First-principles data

crystal, space group, case, method, remark, electron affinity [eV]
MnMgF4(001) surface, C2/c, 7.3 Å thick film, r2SCAN, -, 2.85
gallium vanadate(001) surface, C2/m, 6.2 Å thick film, HSE06, -, 4.00
monoclinic ScSr2SbO6(010) surface, -, 8.5 Å thick film, r2SCAN, -, 3.56
GaMoO3(110) surface, C2/c, 13.4 Å thick film, r2SCAN, not the ground state, 3.72
NaLiCuF6, P312, "(11-20) surface, 7.5 Å film", HSE03, doubtful: this k-mesh is coarse for a metal, 8.42
ordered Mg0.5Zn0.5Se(010) surface, Pmc2_1, 14.2 Å thick film, HSEsol, -, 3.54
ZnPb3STe3(110) surface, Amm2, 10.3 Å thick film, HSEsol, -, 3.54
TlCs2Sb(100) surface, Imm2, 9.2 Å thick film, HLE16, -, 1.24
lithium magnesium nitride(110) surface, F-43m, 7.0 Å thick film, sX-LDA, -, 2.84
TaMg2N3(100) surface, Cmc2_1, 5.1 Å thick film, optB86b-vdW, -, 2.50
Ag2ClBr, I-42d, "(110) surface, 10.6 Å film", LDA, -, 5.13
InYSe3(010) surface, P2_1/m, 6.2 Å thick film, HSE06, -, 3.29
SrGeV2O8, C2/m, "(110) surface, 9.2 Å film", SCAN, -, 5.55
Ru3Ca2O8(110) surface, C2/m, 9.9 Å thick film, HSE06, doubtful, 3.89
pyrite-type iron ditelluride(001) surface, -, 9.3 Å thick film, HSE06, doubtful: this k-mesh is coarse for a metal, 4.03
SnGa2Te(110) surface, I-42d, 13.1 Å thick film, HSE06, -, 3.82